Simulation summary

amorphous In-Ga oxide (In:Ga = 1:5), O atom (neighbours Ga at 1.85 Å (which has 4 O), Ga at 1.96 Å (5 O), In at 2.13 Å (5 O)), defect-free, quenched sample 2, 1 eV broadening, energy scale calibrated to ZnO's measured peak | r²SCAN with a full core hole (remark: such values missed their lab check; a learned potential made the glass) | X-ray absorption onset E_onset at the O K edge (0.25 Mb criterion): 532.11 eV | center of mass of the O K-edge XAS spectrum between 528 and 548 eV: 538.86 eV | energy position of peak 1 of 3 in the O K-edge X-ray absorption near-edge structure: 533.4 eV | energy of the 2nd of 3 peaks in the O K-edge XANES: 536.3 eV | oxygen K-edge NEXAFS peak position (3rd peak out of 3): 540.9 eV
amorphous InGaZnO₄ cooled from the melt at 3 K/ps, O atom (neighbours Ga at 1.87 Å (which has 4 O), Zn at 2.09 Å (4 O), In at 2.15 Å (5 O), In at 2.27 Å (6 O); 2.25 Å from the defect) at an O vacancy (charge +2; the missing O was bonded to 2 In, 1 Ga and 1 Zn; nearest metals In at 2.0 Å, Zn at 2.1 Å, Ga at 2.3 Å, In at 2.8 Å and In at 2.8 Å), broadened by 1 eV, energy scale aligned to the experimental peak of ZnO | r²SCAN with a full core hole (remark: such values missed their lab check; a learned potential made the glass; includes a lasting rearrangement of the glass) | X-ray absorption onset E_onset at the O K edge (0.25 Mb criterion): 532.14 eV | center of mass of the O K-edge XAS spectrum between 528 and 548 eV: 538.44 eV | energy position of peak 1 of 2 in the O K-edge X-ray absorption near-edge structure: 534.9 eV | energy of the 2nd of 2 peaks in the O K-edge XANES: 538.5 eV